Calculated properties

Within SevenNet-l3i5 (machine-learned potential), Ge-site Bi (Bi(Ge)) (site 2 of 2) in ordered Hf0.5Zr0.5GeO4 (I-4) (1 in 4) is found to have a substitution energy E_sub of 3.2 eV. Within PET-OMat-S+D3(BJ) (machine-learned potential), Mo-site Sb (Sb(Mo)) in ordered W0.5Mo0.5Se2 (P-6m2) (under +2.4% of biaxial strain in the (0001) plane, 1 in 4) is found to have a substitution energy E_sub of 4.1 eV. Within PBEsol, Cd substituting for Al in LaNi4Al (P-6m2) (1 in 6) is found to have a substitution energy E_sub of 1.5 eV. Within SevenNet-0 (machine-learned potential), Ga-site Si (Si(Ga)) (site 4 of 4) in ordered Ga0.5Al0.5P0.375As0.625 (Pm) (1 in 8) is found to have a substitution energy E_sub of 0.7 eV. Within LDA, Al substituting for Sc in Sc2InN3 (Immm) (1 in 10) (remark: doubtful: it includes the strain energy of another functional's geometry) is found to have a substitution energy E_sub of 2.2 eV. Within LDA, As substituting for Te (next to 3 Ti) in TiMoTe4 (P-6m2) (1 in 16) (remark: doubtful: it includes the strain energy of another functional's geometry) is found to have a substitution energy E_sub of 0.9 eV. Al-site Zn (Zn(Al)) in Mo6PtAl (Pm-3) (1 in 4) was studied in PBE, where its substitution energy E_sub equals 1.1 eV. Within r2SCAN, Al-site Sn (Sn(Al)) (10-fold site) in RuCuAl4 (R-3m) (1 in 16) (remark: doubtful: it includes the strain energy of another functional's geometry) is found to have a substitution energy E_sub of 0.5 eV.